Computed values

Compound  Space group  System  Theory  Remark  Result
the gas-phase protolysis Ru(acac)2(CO)2 + HCl → Ru(acac)Cl(CO)2 + Hacac  -  Hacac: acetylacetone (enol), acac: acetylacetonate  ωB97M-V//ωB97X-D3(BJ) (ωB97X-V for some structures)  this method missed its lab check on activation energies; the saddle lies below the separated products  activation enthalpy at 298 K relative to the separated reactants on the singlet surface 67.2 kJ mol⁻¹
reaction Ru(EtCp)2* + O* → Ru(EtCp)* + cyclo[C(CH2CH3)CHCH(O)CHCH]* on Ru(10-11)  -  -  RPBE//rev-vdW-DF2  this method puts whole depositions too far uphill  ΔE_r (each adsorbed species calculated separately) -1.13 eV
Y-doped monoclinic Hf0.25Zr0.75O2 (P21/c) with Y on 6.25% of cation sites and charge-compensating vacancies on 1.56% of O sites  -  stress-free, one quasi-random Zr23Hf7Y2O63 cell  r2SCAN+rVV10  -  calculated density 6.653 g/cm^3; effective phonon frequency of the polar modes 346 cm-1
Li and In co-doped wurtzite ZnO (16.7% and 16.7% of cation sites, respectively)  -  stress-free, one quasi-random Zn32Li8In8O48 cell  HSE06 on r2SCAN+rVV10 geometries  this method missed its lab check  calculated band gap (counting any defect levels) 1.86 eV
amorphous ternary oxide containing gallium and zinc in a mole ratio of 5 to 1  -  Zn atom (neighbours O at 1.96, 1.96, 2.07 and 2.08 Å; nearest metal Ga at 2.92 Å; 3.93 Å from the defect) at an O vacancy (charge +2; the missing O was bonded to 3 Ga; nearest metals Ga at 1.5 Å, Ga at 2.0 Å, Ga at 2.8 Å, Ga at 3.0 Å and Ga at 3.4 Å)  LAK ΔSCF on r2SCAN geometries  not checked against measurements; a learned potential made the glass; without the cell's charged background, about 0.2 eV higher per unit of positive charge  Zn 2p BE shift vs. mean Zn BE of the defect-free film -0.25 eV
baddeleyite-type HfO2  -  W_Hf–H_i complex, charge +1, spin 1, about C1 symmetry, nucleus: O with 1 H at 0.98 Å, 1 W at 2.15 Å and 2 Hf at 2.20 to 2.25 Å, 2.15 Å from the atom with the most spin  r2SCAN on HSE06 geometries  -  eQV_zz/h at the ¹⁷O nucleus -6.06 MHz; atomic spin population (Voronoi partitioning) 0.043 electrons
a-Si3N4 (NH2 areal density = 4.3 nm⁻², NH areal density = 4.3 nm⁻²)  -  etch step (*N)2(*NH)SiF + HF(g) + HF(g) → (*N)2SiF2 + *NH2 + HF(g) (HF breaking the Si-N back bond (to *NH), with a second HF as the proton's relay), at the Si that starts bonded to F at 1.61, N at 1.70, N at 1.78 and N at 1.82 Å, whose 1.70 Å bond breaks, 1.16 nm² cell  r2SCAN+rVV10  this method missed its lab check on barriers; a higher saddle may lie on the way; a proton is already shared or passed in the adsorbed state; its edge-sharing tetrahedra may be unusually reactive; one patch of a glass that a learned potential made; one site of one small amorphous model; the path runs on past a lower adduct; the saddle covers only a later part of the step; the surface is metastable, as it has a lower form  E_a (from the adsorbed state) 2.36 eV; ΔE_overall (maximum of later-state minus earlier-state energy, incl. desorption) 2.97 eV
gaseous n-C3F7  -  name: heptafluoropropyl radical  G0W0@ωB97X-D3(BJ)//ωB97X-D3(BJ)  not checked against measurements  ionisation energy of occupied level 1, counted from the highest, degenerate levels grouped 10.6 eV; ionisation energy of occupied level 2, counted from the highest, degenerate levels grouped 14.1 eV; ionisation energy of occupied level 3, counted from the highest, degenerate levels grouped 14.4 eV; ionisation energy of occupied level 4, counted from the highest, degenerate levels grouped 15.8 eV; ionisation energy of occupied level 5, counted from the highest, degenerate levels grouped 16.1 eV; ionisation energy of occupied level 6, counted from the highest, degenerate levels grouped 16.6 eV
elementary step Ir(CH2CHCH2)(CO)3* → Ir(CH2CCH2)(CO)3* + H* on CH2CHCH2-covered Ir(111) with 3.1 preadsorbed CH2CHCH2 per nm²  -  1.61 nm² cell  RPBE//rev-vdW-DF2  a bond is so stretched that an adsorbate may be little more than its pieces; a ligand is bound by another atom than usual; the barrier may be far too high, as the path may not begin at the reactant's lowest pose; the reactant is unbound in this method, so this means little  activation energy from the adsorbed reactant 0.60 eV
Q³ α-cristobalite SiO2(101) surface (4.9 SiOH nm⁻²)  -  gain peak (mostly the antisymmetric Si-O stretch of O bonded to two Si) in the infrared difference spectrum (after less before, reacting groups only, field normal to the surface, 20 cm-1 line width) of the step O-H* + Si(nPr)(OMe)3 → O-Si(OMe)3* + C3H8, 1.6 nm² cell  r2SCAN+rVV10  such values missed their lab check in r2SCAN+rVV10; the product may have lower forms  harmonic vibrational frequency 1160 cm-1
amorphous In-Ga-Zn oxide (In:Ga:Zn = 5:1:6)  -  H atom (of a hydroxyl; nearest O at 0.976 and 2.04 Å; its O has Zn at 1.94 Å (which has 4 O), In at 2.14 Å (5 O)) at interstitial H (charge -1; as a hydroxyl; nearest metals Zn at 2.3 Å, In at 2.5 Å, Ga at 2.8 Å, In at 3.0 Å and Zn at 3.2 Å)  r²SCAN  such values missed their lab check, which had only other elements; a learned potential made the glass; it may ionize in a larger cell; metals trap two of the electrons, and in HSE06 such forms are almost never as stable as charge +1; includes a lasting rearrangement of the glass  ²H quadrupole coupling constant C_Q 0.264 MHz; quadrupole asymmetry parameter η 0.08
wurtzite AlN  No. 186  Ga_Al–S_N complex, in its lowest form at each charge  DD-r2SCAN  not checked against measurements  lowest of the three principal elastic dipole components, charge -1, Fermi level pinned to the VBM (positive = lattice dilation) 24.4 eV; intermediate principal value of the force dipole tensor (elastic dipole, positive for dilation of the crystal) in the -1 charge state, E_F at the valence band top 28.6 eV; largest principal elastic dipole component, q = -1, Fermi level referenced to and set at the VBM (positive sign for lattice dilation) 28.7 eV
amorphous mixed oxide of indium, gallium and zinc in the atomic proportions 3:2:1  -  In atom (with a share of the trapped electrons; neighbours O at 2.20, 2.26, 2.28 and 2.36 Å; nearest metal In at 2.95 Å; 1.86 Å from the defect) at an O vacancy holding one H (charge -1; as H on metal; the missing O was bonded to 1 In, 1 Ga and 1 Zn; nearest metals In at 1.9 Å, Ga at 2.0 Å, Zn at 2.4 Å, In at 2.5 Å and Ga at 3.0 Å)  r²SCAN  such values missed their lab check, which had only other elements; a learned potential made the glass; it may ionize in a larger cell; metals trap two of the electrons, and in HSE06 such forms are almost never as stable as charge +1; includes a lasting rearrangement of the glass; the sign means little, as η is near 1  indium-115 quadrupolar coupling C_Q -220 MHz; quadrupole asymmetry parameter η 1
Se_N at an interfacial N dangling bond with Si2Ga back-bonds in Si3N4 on the polar faces of Al0.25Ga0.75N  -  1.4 Å into the amorphous Si3N4 from interface 1, the metal face, (0001), of Al0.25Ga0.75N against Si3N4  HSE  one site in one model  net spin moment of the cell at charge +1 1 μ_B; d_min of the Se atom (bond to Si, q = +1) 2.264 angstrom; Q(Se) from IAO analysis, charge state +1 -0.08 e; largest Hirshfeld atomic magnetic moment, on N, in charge state +1 0.62 μ_B
α-Al2O3  No. 167  Ca_Al–Ga_Al complex, charge 0, spin 1/2, about C1 symmetry, nucleus: O with 2 Al at 1.87 to 1.93 Å, 1 Ga at 1.93 Å and 1 Ca at 2.15 Å, 2.18 Å from the atom with the most spin  r2SCAN on HSE06 geometries  in a test radical the isotropic part was over 25% off the all-electron value  isotropic part of the ¹⁷O hyperfine tensor -71.6 MHz; ¹⁷O dipolar hyperfine coupling T (A∥ = a_iso + 2T) -58.6 MHz
Ge4Se3S  No. 2  Ta_Ge, an ordered alloy, on the 2i site with 1 S + 2 Se neighbours at a mean 2.53 Å, with the pure elements as reservoirs  HSE  a hybrid suits this metal reservoir poorly; not checked against measurements  ΔH_f (E_F = E_VBM + E_g/2) 0.61 eV; favoured charge state with the Fermi energy at the middle of the band gap 0.00 e; formation energy E_f of the defect with charge +3 for a Fermi level at the top of the valence band -0.58 eV; formation energy E_f of the defect with charge +2 for a Fermi level at the top of the valence band -0.49 eV; formation energy E_f of the defect with charge +1 for a Fermi level at the top of the valence band -0.12 eV; formation energy E_f of the defect with charge 0 for a Fermi level at the top of the valence band 0.61 eV